Calculated properties

PBEsol run on α-cristobalite SiO2(101) with 4.9 single silanols per nm², band of the bend of OH bonded to Si (mixed with the Si-O stretch of OH bonded to Si; 2 modes per cell) at the reacting site after the step O-HfI3* + H2O → O-HfI2(OH)* + HI (earlier: HfI4 binds at O-H and loses I as HI), 1.6 nm² cell (remark: not checked against measurements; the product may have lower forms) finished: IR intensity per cell with the field normal to the surface = 110 km/mol